We ran r2SCAN shifted to the HSE06 gap on Ba2Mg12Sn7 (P-3) and found that its refractive index at long wavelengths is 4.78, its electronic permittivity is 22.8, its refractive index at 589 nm is 5.20, its birefringence at long wavelengths is 0.094, its birefringence at 589 nm is 0.428 and its onset of direct absorption at 1 per μm is 0.60 eV.

We ran r2SCAN+rVV10 shifted to the HSE06 gap on RhTe2Br (C2/m, #12) and found that its refractive index at long wavelengths is 3.62, its electronic permittivity is 13.1, its refractive index at 589 nm is 4.56, its birefringence at long wavelengths is 0.670, its birefringence at 589 nm is 2.175 and its onset of direct absorption at 1 per μm is 1.27 eV.

When AgPuO(PO4) (C2/c, #15) is calculated with r2SCAN shifted to the HSE06 gap, the refractive index at long wavelengths is 1.91, the electronic permittivity is 3.63, the refractive index at 589 nm is 1.98, the birefringence at long wavelengths is 0.311, the birefringence at 589 nm is 0.424 and the onset of direct absorption at 1 per μm is 3.11 eV.

When Zr2NiRuSb2 (I-42d) is calculated with r2SCAN shifted to the HSE06 gap, the refractive index at long wavelengths is 4.08, the electronic permittivity is 16.7, the refractive index at 589 nm is 5.33, the birefringence at long wavelengths is 0.009, the birefringence at 589 nm is 0.505 and the onset of direct absorption at 1 per μm is 1.49 eV.

We ran r2SCAN shifted to the HSE06 gap on Na2Li3AuO4 (C2/m) and found that its refractive index at long wavelengths is 1.86, its electronic permittivity is 3.47, its refractive index at 589 nm is 1.92, its birefringence at long wavelengths is 0.293, its birefringence at 589 nm is 0.332 and its Abbe number is 22.

We ran r2SCAN+U shifted to the HSE06 gap on CdNiGa4O8 (R3m) and found that its refractive index at long wavelengths is 1.95, its electronic permittivity is 3.81, its refractive index at 589 nm is 2.00, its birefringence at long wavelengths is 0.005, its birefringence at 589 nm is 0.007 and its onset of direct absorption at 1 per μm is 3.19 eV.

We ran r2SCAN+U shifted to the HSE06 gap on CsCrF4 (P-62m, #189) and found that its refractive index at long wavelengths is 1.52, its electronic permittivity is 2.30, its refractive index at 589 nm is 1.53, its birefringence at long wavelengths is 0.017, its birefringence at 589 nm is 0.018 and its Abbe number is 71.

When Tl5LaS4 (C2/m, #12) is calculated with r2SCAN+rVV10 shifted to the HSE06 gap, the refractive index at long wavelengths is 3.00, the electronic permittivity is 9.02, the refractive index at 589 nm is 3.89, the birefringence at long wavelengths is 0.102, the birefringence at 589 nm is 0.532 and the onset of direct absorption at 1 per μm is 1.93 eV.